Simulation summary

HSE06 gives ordered Sr$_{0.75}$Ca$_{0.25}$Al$_{2}$ (P3m1) a near-Fermi-level density of states (DOS, window half-width ≈ 0.4 eV) of 0.408 states/eV per atom.
HSE06 predicts that MgSc2Se (R-3m) (remark: doubtful: it includes the strain energy of another functional's geometry) has a formation energy of -0.85 eV atom⁻¹.
HSE06 predicts that Pb at the In position ($\mathrm{Pb_{In}}$) in In$_{3}$Pd$_{2}$Sc$_{3}$ (P$\bar{6}$2m) (1 of 9 replaced) has an energy of substitution of 0.23 eV.
HSE06 gives an In$_{2}$RhLa(001) slab (Cmcm) (15.8 Å thick layer) a work function Φ of 3.95 eV.
MS-PBEl predicts that the (110) surface of LaYAgCu (F-43m) (7.6 Å film) has a near-Fermi-level density of states (DOS, window half-width ≈ 0.2 eV) of 1.008 states/eV per atom.
r2SCAN gives Fe substituting for Co (site 5 of 5) in Ru2Rh3Co5 (P3m1) (5% Fe) a near-Fermi-level density of states (DOS, window half-width ≈ 0.4 eV) of 0.966 states/eV per atom, a near-E$_{F}$ spin polarization of -23.90 %, a total spin moment per cell of 44.79 Bohr magnetons and a largest local magnetic moment (spin contribution) of 3.148 Bohr magnetons.
r2SCAN predicts that a neutral Ni vacancy (site 3 of 4) in Pt2PdNi9 (P4/mmm) (48-atom cell) has an average outward movement of the atoms coordinating the defect site of -0.022 angstrom and a largest displacement of a host atom of 0.037 angstrom.
r2SCAN predicts that Cl at the P position ($\mathrm{Cl_{P}}$) in ZrHfAsP (P$\bar{6}$m2) (1 of 8 replaced) has an energy of substitution of 2.10 eV.
HSE03 predicts that AuNi$_{2}$PtSc$_{4}$ (R$\bar{3}$m) has a near-Fermi-level density of states (DOS, window half-width ≈ 0.2 eV) of 0.529 states/eV per atom.
r2SCAN predicts that Bi substituting for V in MgV2O4 (I41/amd) (1 in 8) has a near-Fermi-level density of states (DOS, window half-width ≈ 0.4 eV) of 0.176 states/eV per atom, a near-E$_{F}$ spin polarization of 19.07 %, a total spin moment per cell of 2 Bohr magnetons and a largest local magnetic moment (spin contribution) of 1.588 Bohr magnetons.
SevenNet-0 (machine-learned potential) gives a neutral Sc monovacancy ($\mathrm{V_{Sc}}$) (site 4 of 4) in InSc$_{4}$YN$_{6}$ (Pm) (supercell size: 24 atoms, reference: pure elements) a defect formation energy of 8.22 eV.
PET-MAD-S 1.6 (machine-learned potential) predicts that SnGeSi$_{4}$C$_{4}$ (Cm) has a formation energy of 0.16 eV atom⁻¹.
HISS predicts that an AlFe$_{2}$Si(110) slab (P4/mmm) (3.9 Å thick layer) (remark: doubtful: it includes the strain energy of another functional's geometry) has a γ$_{surf}$ of 0.59 J/m^2.
LDA gives a Sn$_{2}$V$_{4}$Nb$_{3}$(11$\bar{2}$0) slab (P$\bar{3}$m1) (4.5 Å thick layer) (remark: doubtful: it includes the strain energy of another functional's geometry) a γ$_{surf}$ of 2.17 J/m^2.
BEEF-vdW predicts that the (001) surface of Ti3Cu2O (P4132) (6.6 Å film) (remark: doubtful: it includes the strain energy of another functional's geometry) has a γ$_{surf}$ of 2.01 J/m^2.
BEEF-vdW gives BaSrHfSe4 (Pm) (remark: doubtful: it includes the strain energy of another functional's geometry) a formation energy of -1.72 eV atom⁻¹.
PBEsol gives Co substituting for Ni in Pd3Ni3In14 (R3m) (1 in 6) an energy of substitution of 0.57 eV.
r2SCAN predicts that W at the Ga position ($\mathrm{W_{Ga}}$) in SC16 GaAs (1 of 16 replaced) (remark: doubtful: the moment doesn't fit the electron count, so bands are partly filled on this k-mesh) has a total spin moment per cell of 1.592 Bohr magnetons and a largest local magnetic moment (spin contribution) of 1.340 Bohr magnetons.
BEEF-vdW gives the (110) surface of Ni5Ge (Cmme) (6.0 Å film) a calculated electronic band gap of 0.00 eV.
r2SCAN gives Ga at the Al position ($\mathrm{Ga_{Al}}$) in AlNi$_{4}$La$_{2}$P$_{3}$ (P$\bar{4}$m2) (1 of 4 replaced) a cell length a of 4.029 angstrom, a unit cell dimension c of 9.633 angstrom, a mean dopant-site bond length (CN = 4) of 2.367 angstrom and a relative change in mean atomic volume of 0.068 %.
PBEsol gives Ni$_{4}$Pd$_{3}$Co$_{2}$ (C2/m) (remark: without LO-TO splitting) a highest phonon wavenumber at q = 0 (without LO–TO splitting) of 263 cm⁻¹.
r2SCAN gives Mo substituting for W in BaW4O12 (Im-3m) (1 in 8) a cell length a of 7.722 angstrom, a mean dopant-site bond length (CN = 6) of 1.944 angstrom and a relative change in mean atomic volume of -0.031 %.
MS-B86bl gives a PtRb$_{4}$As$_{2}$(11$\bar{2}$0) slab (R$\bar{3}$m) (5.8 Å thick layer) a work function Φ of 1.19 eV.
N12 predicts that PbCd3Se2S2 (Cm) has a formation energy of -0.46 eV atom⁻¹.
r²SCAN+SOC gives a Mo$_{6}$WTa$_{2}$(001) slab (C2/m) (9.8 Å thick layer) a work function Φ of 3.77 eV.
r²SCAN+D3(BJ) predicts that a sheet of LuInI6 (C2) (2 layers) has a valence band maximum below the vacuum level of 6.67 eV.
LDA gives a Sn$_{2}$Ti$_{6}$O(111) slab (Fm$\bar{3}$m) (4.8 Å thick layer) a near-Fermi-level density of states (DOS, window half-width ≈ 0.2 eV) of 1.408 states/eV per atom.
optB88-vdW predicts that Ti$_{8}$C$_{5}$ (R$\bar{3}$m) has a near-Fermi-level density of states (DOS, window half-width ≈ 0.4 eV) of 0.535 states/eV per atom.
PBEsol predicts that Sb substituting for Si in MgPtSi (Pnma) (1 in 16) has an energy of substitution of 0.89 eV.
HSE06 gives a NiCo$_{2}$Fe$_{2}$(100) slab (I4mm) (6.1 Å thick layer) (remark: doubtful: the run may have ended in a false, metastable or unconverged electronic or spin state) a net magnetization of 2.19 μB per atom.
r²SCAN+SOC predicts that a neutral Sc-on-Se antisite (5-fold site) in La3Y3ScSe8 (R-3m) (30-atom cell) has a near-Fermi-level density of states (DOS, window half-width ≈ 0.4 eV) of 0.542 states/eV per atom.
r2SCAN predicts that a CuRhMg$_{4}$(100) slab (I422) (12.6 Å thick layer) has a work function Φ of 3.49 eV.